Calculated properties

[r2SCAN meta-GGA] Pd8Bi2Se (space group C2/m): unscreened plasma frequency = 3.73 eV, root mean square (RMS) electron velocity on the Fermi surface = 4.76 ×10⁵ m/s, ρ_0λ product = 17.6 ×10⁻¹⁶ Ω m², lowest free-carrier plasma energy = 2.78 eV, highest plasma frequency ω_p in any direction = 4.16 eV, best-axis ρλ = 14.0 ×10⁻¹⁶ Ω m²